* Ag1 Al4 Cu1 Si2 Sr2 [C2]: PET-OMat-S (machine-learned potential) Voigt–Reuss–Hill shear modulus 41.08 GPa, VRH Young's modulus 101.4 GPa, highest zone-center phonon frequency of the computed cell 362.0 cm⁻¹, E_mix (ref. SrAgAl2Si and SrCuAl2Si, both Imm2) -2.027 meV per atom, Poisson's ratio (Voigt–Reuss–Hill average) 0.235, aggregate compressional wave velocity VP 5.320 km s⁻¹